- cubic Sc3Al5O12 in Ia-3d, No. 230: DFT-HSE06 volume 9.9 A^3/atom